{"formula": "a bilayer of α-In2Se3-type Al2Se3 (fourfold side up) on α-In2Se3-type Al2Se3 (fourfold side down) with its upper layer shifted 1/6 of the cell's long diagonal from AbBcA AcBbA stacking", "case": "sites lettered from the bottom, anions in capitals, AbBcA BaCcB is at 1/3", "xc": "r²SCAN+rVV10", "remark": "not checked against measurements", "total energy relative to the AbBcA BaCcB stacking [meV per unit cell]": 40.82, "vertical distance between the nearest atomic planes of adjacent layers [angstrom]": 3.629, "electrostatic potential jump from the vacuum below to the vacuum above [mV]": 5.5}
{"formula": "bilayer of α-In2Se3-type In2S3 (fourfold side up) on α-In2Se3-type In2S3 (fourfold side down) midway between AbBcA BaCcB and AbBcA CbAaC stacking", "case": "in-plane lattice strained -2% along both axes, site letters run upward, cations lowercase and anions uppercase", "xc": "r²SCAN+rVV10", "remark": "not checked against measurements; a layer's own planes slip at some shifts, so it may keep its form only by symmetry", "total energy relative to the AbBcA BaCcB stacking [meV per unit cell]": 18.19, "vertical distance between the nearest atomic planes of adjacent layers [angstrom]": 3.152}
{"formula": "a bilayer of α-In2Se3-type Ga2Te3 (fourfold side up) on α-In2Se3-type Ga2Te3 (fourfold side down) midway between AbBcA BaCcB and AbBcA CbAaC stacking", "case": "sites lettered from the bottom, anions in capitals", "xc": "DFT (LDA)", "remark": "not checked against measurements; rough, as the gap is nearly or fully closed; a layer's own planes slip at some shifts, so it may keep its form only by symmetry; a layer's own planes begin to slip between the stable stackings", "total energy relative to the AbBcA BaCcB stacking [meV per unit cell]": 30.93}